First-principles data

According to HISS, a Si dangling bond (backed by three Si, a centre of the Pb family) near the interface of HfO2/SiO2 on Si(110) (0.9 Å into the Si from interface 4, the lower (110) face of Si against SiO2) (remark: one site in one model; the same calculation in HSE06 failed its lab check) has a defect effective U parameter centered on charge state 0 of 1.09 eV.